Cp adsorbed on Mo(110) precovered with 11.4 O per nm², 1.75 nm² cell / r2SCAN+rVV10//rev-vdW-DF2 (remark: the same calculation in rev-vdW-DF2 missed its lab check on clean surfaces; the layer has a lower arrangement that the search missed) / formation energy relative to CH₄(g) and H₂(g) 4.92 eV
low-density a-InGaZnO₄ (ρ = 4.75 g/cm³), In atom (bonded to 6 O; 3.55 Å from the defect) at an O vacancy holding two H (charge 0; as two H on metals; the missing O was bonded to 1 In, 1 Ga and 1 Zn; nearest metals Ga at 2.0 Å, Zn at 2.2 Å, In at 2.2 Å, Ga at 3.0 Å and Zn at 3.7 Å) / LAK on r2SCAN geometries (remark: such values missed their lab check, which had only other elements; a learned potential made the glass) / ¹¹⁵In NMR quadrupolar coupling parameter C_Q -186 MHz
CCHCHCHCCHCH₂CO/Rh(211) / rev-vdW-DF2 / net Bader charge of the adsorbate -0.97 e / ΔΦ upon adsorption (1 adsorbate per 1.07 nm²) -0.60 eV / top harmonic vibrational frequency of the adsorbed species 3047 cm^-1
aqueous cleavage of the Sn-O bond of Sn(CH3)(OH)2-OSn(OH)2CH3 (a cluster model of a tin-oxo resist) by OH⁻, 3 further explicit waters, etchant at 1 mol/L, hydrolysis / LC-ωPBE-D3(BJ)/SMD//B3LYP-D4 (remark: this method missed its lab check; includes the metal's uptake of water; the metal may hold too few waters; forms with a further bridge, which can be much lower, were left out) / Gibbs free energy of the reactant complex relative to the separated reactants at 25 °C -51.6 kJ/mol / relative Gibbs energy of the post-reaction complex (25 °C, separated reactants as zero) -28.8 kJ/mol
C substituting for Si at the Σ11 (113)[1-10] symmetric tilt grain boundary in fluorite CoSi2, substituting for Si 2.2 Å from the boundary plane, one solute atom per 0.94 nm² / r²SCAN (remark: not checked against measurements; the solute relaxes over 1 Å off that site) / segregation energy E_seg (zero: solute substituting in bulk CoSi₂, negative: bound) 0.03 eV
NbSi2 [P6222], free-standing 0.84 nm diameter [2-1-10] nanowire, 18 atoms per repeat, as Nb6Si12, 300 K, current along the wire / RPBE on rescaled r2SCAN geometries (remark: not checked against measurements; partly reconstructed from the ideal cut) / ballistic conductance G_b 3.60 G₀ / G_ballistic/A 0.501 ×10¹⁵ S/m² / conductance per unit cross section relative to bulk in the ballistic limit 1.42 / electrical conductivity normalized to the bulk value for the same constant relaxation time 1.58
bulk solid GaF₃ [R-3c], etch reaction GaF3(s) + 2 HCOOH(g) → GaF(HCOO)2(g) + 2 HF(g) / r2SCAN+rVV10 / overall reaction energy per atom removed 2.31 eV
metal-insulator-metal stack (amorphous HfO₂, W(110) electrodes, O excess of 6.2 atoms/nm²), Hf atom (bonded to 8 O at 2.09 to 2.38 Å; 3.0 Å into the amorphous HfO2 from the electrode's outer plane) in a stack / PBEsol ΔSCF on r2SCAN geometries (remark: atoms' shifts narrowly missed their lab check; one small model of the interface; the stack has a lower, rebuilt form; a final state screened by an electron from the metal, up to 1 eV under the poorly screened one; the oxide's binding energies are probably too high) / Hf 4f chemical shift with respect to HfF₄ vapour (solid's binding energy from the Fermi level, vapour's from the vacuum level) -8.19 eV
the aqueous cleavage of the In-Sb bond of InCl2(H2O)-SbH2 (a cluster model of InSb) by HF, 3 further explicit waters, etchant at 1 mol/L, a path on which the metal first binds the new group / ωB97M-V/SMD//B3LYP-D4 (remark: this method missed its lab check; the vibrations don't confirm a saddle; includes the metal's uptake of water; the metal may hold too few waters) / Gibbs free energy change from the isolated reactants to transition state 3 (indium–antimony bond scission) at 25 °C 47.7 kJ/mol
amorphous HfO₂ surface bearing 6.7 OH groups per nm², reaction C3H9OSi* + H2O → C3H10OSi + OH* at a full inhibitor layer of methoxytrimethylsilane (bound by SiMe3(OMe) + H* → SiC3H9* + CH4O; 2.5 per nm²), 1.19 nm² cell, gas at 10 Pa / transition-state theory on ωB97M-V//r2SCAN+rVV10 (remark: r2SCAN+rVV10 missed its lab check on layers' densities and losses; one patch of a glass that a learned potential made) / Arrhenius activation energy of the surface reaction starting from the adsorbed state at 250 °C 1.06 eV / log10 of the rate constant from the adsorbed state in s⁻¹ at 250 °C 2.2 / log10 of the reverse rate constant in s⁻¹ at 250 °C 9.5 / Arrhenius activation energy of the gaseous product's desorption step, 250 °C 0.56 eV / log10(k_des/s⁻¹) of the gaseous product at 250 °C 11.7 / log10 of the reaction probability per impingement at T = 250 °C -5.5
O on Bi's site in free-standing monolayer BiOCl / HSE06 (remark: a further charge may be stable) / equilibrium charge state at midgap -1 e / highest stable charge state 2 e / lowest stable charge state -2 e
α-cristobalite SiO₂(101) surface with a single-silanol density of 4.9 nm⁻², reaction O-SiH(NMe2)2* + H2O2 → O-Si(NMe2)2(OH)* + H2O (oxidant's insertion; following O-H* + SiH(NMe2)3 → O-SiH(NMe2)2* + HNMe2; the grafted Si is bonded to one O of the surface), 1.63 nm² cell / r2SCAN+rVV10 (remark: not checked against measurements) / activation barrier from the adsorbed state 0.88 eV / transition-state energy relative to the separated reactants 0.12 eV / backward barrier from the adsorbed products 5.51 eV
B2 ruthenium aluminide [Pm3̄m, #221], point defect Cu(Al) / RPBE (remark: not checked against measurements) / relaxation volume -1.0 Å3 / slope of the defect formation energy versus biaxial strain in the (001) plane (tensile positive) 13 meV/% / strain derivative of the defect formation energy under uniaxial tension along [100] 5 meV/%
Al₃V (vanadium trialuminide) [I4/mmm, #139], point defect Alᵢ, D022 structure / PBEsol (remark: not checked against measurements) / effective formation energy at 300 °C and exact stoichiometry 4.99 eV
Ru⁻ production from gas-phase RuO by electron attachment with O atom loss / B2GP-PLYP-D3(BJ)//ωB97X-D3(BJ) (remark: not checked against measurements; an atom's spin-orbit lowering may be too small) / E_th (thermochemical, 0 K) 4.09 eV
Cu (copper) [Fm3̄m, #225], Oᵢ migration / RPBE on rescaled r2SCAN geometries (remark: the same calculation in r2SCAN missed its lab check on diffusivities) / activation barrier for 3D migration neglecting zero-point vibrational energy 0.45 eV / energy barrier to diffusion in 3D with zero-point vibrational energy from r2SCAN 0.45 eV
amorphous In2O3, O atom (bonded to 4 In; 2.63 Å from the defect) at an O vacancy (charge +2; the missing O was bonded to 4 In; nearest metals In at 1.9 Å, In at 2.3 Å, In at 2.6 Å, In at 2.8 Å and In at 3.0 Å) / HSE06 on r2SCAN geometries (remark: such values missed their lab check; a learned potential made the glass) / NQCC C_Q for ¹⁷O 1.73 MHz
(NH₂ + H)/Si(100)-(2×1) (one pair per dimer, all NH₂ on one side of the row), C atom (bonded to 3 H and Al; one of 2 alike) of intact adsorbed AlMe2Cl, coverage 0.85 per nm² / HSE06 ΔSCF on r2SCAN+rVV10 geometries (remark: not checked against measurements) / C 1s CLS (reference: C bonded to 3 H and Al in AlMe2Cl gas) -2.31 eV
gaseous GaCl2Br⁻, doublet, anion of: bromodichlorogallium / ωB97X-D3(BJ) / centre-to-ligand Ga–Cl distance 2.249 Å / Ga–Br interatomic distance 2.406 Å / bond angle ∠(Br–Ga–Cl) 108 degrees / angle between two Ga–Cl bonds 107 degrees
substitutional N at the O site in an amorphous SiO₂ stack between Ru(0001) electrodes with 1.1 extra O/nm², 1.2 Å from the electrode's outer plane at interface 1, at a site bonded to 1 Ru + 1 Si, 10.5×10¹³ per cm² / HSE06 (remark: one site in one model; the defect moves or rebonds away from this site; run without spin) / defect-to-electrode electron transfer (Bader charge analysis) -0.17 / net atomic charge of N from Bader analysis -1.49 e
bond cleavage in CH₂NH₂* yielding CH₂* and NH₂* on a hexagonal MoSi₂(101̄1) surface terminated by Si atoms / harmonic transition-state theory on optB88-vdW//rev-vdW-DF2 (remark: the same calculation in rev-vdW-DF2 missed its lab check on barriers) / log10 of the backward rate constant in site⁻¹ s⁻¹ at 300 °C and unit coverages -6.3
CaTiO₃ (perovskite, 8 f.u. cell, 5 Zr in place of Ti), one quasi-random cell, stress-free, space group P1, pseudocubic axes a ≤ b ≤ c / r2SCAN+rVV10 (remark: this method missed its lab check; the cell is polar, so this may be a frozen ferroelectric's response) / soft-mode frequency along the a axis 201 cm^-1 / soft TO mode frequency for E ∥ b 81 cm^-1 / wavenumber of the soft transverse optical phonon polarised along c 185 cm^-1 / soft-mode share of the a-axis lattice permittivity 0.34 / ratio of the soft-mode dielectric strength to the ionic permittivity along b 0.22 / Δε_soft/ε_ion along c 0.06
AlN (aluminum nitride) [P6₃mc, #186], wurtzite structure, in compression along [10-10], other stresses relaxed / r²SCAN / minimum Al–N distance at maximum stress among atoms that are neighbors in the unstrained crystal 1.84 Å / length of the longest original Al–N bond at the stress maximum 1.89 Å
gaseous AsF2, name: arsenic difluoride / CCSD(T)//ωB97X-D3(BJ) (remark: not checked against measurements) / vertical ionization energy 9.21 eV / AIE 9.02 eV / vertical electron affinity (VEA) 0.95 eV / electron affinity E(optimized neutral) − E(optimized anion) 1.15 eV / first VDE of the corresponding monoanion 1.34 eV
electron-induced heterolytic cleavage ZrF₃(NH₂) → ZrF₂(NH₂)⁺ + F⁻ in the gas phase / B2GP-PLYP-D3(BJ)//ωB97X-D3(BJ) (remark: not checked against measurements) / E_th (thermochemical, 0 K) 10.39 eV
ZB indium(III) phosphide, point defect Va(P), net spin 1 μB at charge +2 and 0 μB at charge +1 / DD-r2SCAN (remark: one charge is never the lowest (negative U); one vibration describes it poorly; such values missed their lab check) / accepting-mode phonon energy ħΩ for charge state +2, along the +2/+1 configuration coordinate 6 meV / S_HR in charge state +1, from the geometry of charge state +2 66 / accepting-mode phonon energy ħΩ for charge state +1, along the +2/+1 configuration coordinate 10 meV / emission bandwidth at 0 K for electron capture by a center of charge +2 0.14 eV
substitutional Co on Si sites at the CoSi(001)/TiN(111) interface (B20 CoSi, Ti-terminated TiN), substituting on the most open Si site, one antisite atom per 1.15 nm², matched at 6:15 surface cells, rotated by 0°, TiN strained by 1.5% and -2.4% / r²SCAN (remark: not checked against measurements; an idealized interface, with no sites tried inside the TiN; the host has moments that may be an artifact; the interface was relaxed in a higher electronic state) / segregation energy E_seg (zero: solute substituting in bulk CoSi, negative: bound) -0.86 eV
free-standing ZrO₂ slab (parent phase: antipolar orthorhombic Pbca, orientation: (001), cation layers: 6), indexed on a 10.1 × 5.3 × 5.1 Å cell, at +3% biaxial strain, bare / one-shot HSE06 on r2SCAN+rVV10 orbitals and geometries (remark: this method missed its lab check; the k-mesh can miss a band edge) / IE from the bulk valence band edge (two-face mean) 8.83 eV
wurtzite GaN [P63mc], Se on N's site, charge +1, no free-carrier scattering, averaged over directions / r2SCAN + T-matrix and Boltzmann transport (remark: this method missed its lab check on dopants that give free carriers; the defect's scattering is probably a little low) / critical defect density n_c for a 10% loss of lattice thermal conductivity (LTC) at room temperature 6.6e+18 cm^-3 / critical defect density n_c for a 50% loss of lattice thermal conductivity (LTC) at room temperature 1.1e+20 cm^-3
a-InGaZnO (In:Ga:Zn = 5:1:3), O atom (neighbours Ga at 1.84 Å (which has 4 O), Ga at 1.91 Å (3 O), In at 2.16 Å (6 O); 3.09 Å from the defect) at an O vacancy (charge 0; the missing O was bonded to 2 In, 1 Ga and 1 Zn; nearest metals Ga at 1.7 Å, Zn at 1.7 Å, In at 2.5 Å, In at 3.0 Å and Ga at 3.5 Å) / LAK on r2SCAN geometries (remark: such values missed their lab check; a learned potential made the glass) / NQCC C_Q for ¹⁷O 4.71 MHz / quadrupolar asymmetry parameter η_Q 0.45
gaseous MoFCl2⁻, quintet, anion of: dichlorofluoromolybdenum / ωB97X-D3(BJ) / zero-point energy correction 0.088 eV
Mn–Au pair (neutral atoms, isolated), lowest electronic state found, classical scattering by the repulsive part of the potential, by centre-of-mass energy / scalar-relativistic LDA (remark: not checked against measurements) / elastic momentum-transfer cross section Q_m at 100 eV 4.32 Å² / elastic momentum-transfer cross section Q_m at 300 eV 2.76 Å² / elastic momentum-transfer cross section Q_m at 1000 eV 1.59 Å² / elastic momentum-transfer cross section Q_m at 3000 eV 0.879 Å²